Computed values

3C-SiC (F-43m) by PBEsol => n<sub>e</sub> − n<sub>o</sub> 0.000 [experimental value: SiC (hexagonal (synthetic moissanite), P63mc): size of the birefringence 0.043 (single crystal, at 589 nm)]
Al3GaAs4 (P-43m) by PBEsol => n<sub>e</sub> − n<sub>o</sub> 0.000
LiGaC (F-43m) by PBEsol => n<sub>e</sub> − n<sub>o</sub> 0.000
AlB<sub>3</sub>P<sub>4</sub> (P-43m, cubic) by LDA => n<sub>e</sub> − n<sub>o</sub> 0.000
ordered AlAs<sub>0.25</sub>P<sub>0.75</sub> (P-43m, cubic) by PBEsol+D3(BJ) => n<sub>e</sub> − n<sub>o</sub> 0.000
copper vanadium selenide (Cu<sub>3</sub>VSe<sub>4</sub>) (P-43m, cubic) by PBE => n<sub>e</sub> − n<sub>o</sub> 0.000
CsRbAgInCl<sub>6</sub> (F-43m, cubic) by PBE => n<sub>e</sub> − n<sub>o</sub> 0.000
B<sub>4</sub>Sb<sub>3</sub>As (P-43m, cubic) by PBE => n<sub>e</sub> − n<sub>o</sub> 0.000
c-boron monophosphide by PBEsol => n<sub>e</sub> − n<sub>o</sub> 0.000
Li<sub>4</sub>Mg<sub>4</sub>As<sub>3</sub>P (P-43m, cubic) by PBEsol => n<sub>e</sub> − n<sub>o</sub> 0.000
Li<sub>4</sub>Zn<sub>4</sub>AsP<sub>3</sub> (P-43m, cubic) by PBE => n<sub>e</sub> − n<sub>o</sub> 0.000
cubic spinel cadmium indium oxide by PBEsol => n<sub>e</sub> − n<sub>o</sub> 0.000
half-Heusler TiPtGe by PBEsol => n<sub>e</sub> − n<sub>o</sub> 0.000
Nowotny–Juza LiMgAs by PBEsol => n<sub>e</sub> − n<sub>o</sub> 0.000